1. BaScGa2O6 in R-3: GGA-PBEsol formation enthalpy -2.3 eV/atom
2. GaAgSc in P-6m2: GGA-PBEsol formation enthalpy -0.5 eV/atom
3. AlCuNiAg in Pmmm: PET-OMat-S (machine-learned potential) formation enthalpy -0.2 eV/atom
4. NaHg2GaSe3S in Cm: PET-OMat-S (machine-learned potential) formation enthalpy -0.5 eV/atom
5. ZnMn6Ge in P-6m2: DFT-LDA (remark: doubtful: it includes the strain energy of another functional's geometry) formation enthalpy 0.6 eV/atom
6. Sn4AlLi3La2 in P-4m2: SCAN (remark: doubtful: it includes the strain energy of another functional's geometry) formation enthalpy -0.7 eV/atom
7. ZrHf2S4Te2 in P3m1: vdW-DF3-opt1 formation enthalpy -1.4 eV/atom
8. ZnPb3Se4 in R-3m: GGA-PBEsol formation enthalpy -0.5 eV/atom
9. Cu2LaMgSb2 in P-3m1: MS0 formation enthalpy -0.5 eV/atom
10. Cu3V in P63/mmc: SevenNet-0 (machine-learned potential) formation enthalpy 0.0 eV/atom
11. Pt7Ti in P-6m2: r²SCAN formation enthalpy -0.4 eV/atom
12. NaMoTl2F6 in Fm-3m: MS1 formation enthalpy -2.2 eV/atom
13. AlRhRuTi in F-43m: WC (remark: doubtful: it includes the strain energy of another functional's geometry) formation enthalpy -1.0 eV/atom
14. AlIn5P3Sb3 in P3m1: HSE (remark: doubtful: it includes the strain energy of another functional's geometry) formation enthalpy -0.2 eV/atom
15. VZr2Sb in P4/mmm: RPA@r²SCAN formation enthalpy -0.4 eV/atom
16. Pb3ZnS2Se2 in R3m: GGA-PBEsol formation enthalpy -0.5 eV/atom
17. Ga6Al2P5Sb3 in R3m: r²SCAN formation enthalpy -0.3 eV/atom
18. AlAuHf2 in I4/mmm: DFT-LDA formation enthalpy -0.5 eV/atom
19. AuTePSe in R3m: DFT-LDA (remark: doubtful: it includes the strain energy of another functional's geometry) formation enthalpy 0.3 eV/atom
20. GaCo3 in Fm-3m: RPA@PBEsol (remark: doubtful: it includes the strain energy of another functional's geometry) formation enthalpy -0.1 eV/atom
21. C8H4Cr2Te8P2 in Cmce: HSE (remark: doubtful: it includes the strain energy of another functional's geometry) formation enthalpy 0.6 eV/atom
22. T′-lanthanum cuprate: r²SCAN (remark: doubtful: it includes the strain energy of another functional's geometry) formation enthalpy -2.9 eV/atom
23. Ta2CoMo6 in C2/m: GGA-PBEsol formation enthalpy 0.0 eV/atom
24. CoNi2Ga3 in P4/mmm: DFT-LDA (remark: doubtful: it includes the strain energy of another functional's geometry) formation enthalpy -0.4 eV/atom
25. carbon dioxide (CO2) in P42/mnm, started as P41212: r²SCAN (remark: doubtful: it includes the strain energy of another functional's geometry) formation enthalpy -1.4 eV/atom
26. RhCo4Ni in P3m1: DFT-LDA formation enthalpy 0.1 eV/atom
27. Lu2O in P-3m1: GGA-PBEsol formation enthalpy -1.9 eV/atom
28. NiFe13 in Amm2: PET-OMat-S (machine-learned potential) formation enthalpy 0.1 eV/atom
29. Cs2SiH6 in Fm-3m: BLYP formation enthalpy -0.2 eV/atom
30. Mn2GeAl in P4/mmm: DFT-LDA (remark: doubtful: it includes the strain energy of another functional's geometry) formation enthalpy -0.1 eV/atom
31. CrTi5N6 in C2/m: vdW-DF2 (remark: not the ground state; doubtful: it includes the strain energy of another functional's geometry) formation enthalpy -1.4 eV/atom
32. C5H3Cl2HgI2N in C2/c: r²SCAN+D3(BJ)+SOC formation enthalpy -0.2 eV/atom